Calculations on a neutral B atom interacting with a neutral Tl atom in vacuum (lowest electronic state found, relative to the separate atoms) with scalar-relativistic PBE0 (remark: not checked against measurements) yield an interaction energy at a separation of 0.2 Å of 6431.9 eV, an interaction energy at a separation of 0.25 Å of 3988.7 eV, an interaction energy at a separation of 0.3 Å of 2629.7 eV, an interaction energy at a separation of 0.35 Å of 1789.4 eV, an interaction energy at a separation of 0.4 Å of 1254.7 eV and an interaction energy at a separation of 0.45 Å of 907.5 eV.

Calculations on an isolated pair of neutral C and Ti atoms (lowest electronic state found, relative to the separate atoms) with scalar-relativistic MP2 (remark: not checked against measurements) yield an interaction energy at a separation of 1.4 Å of -3.508 eV.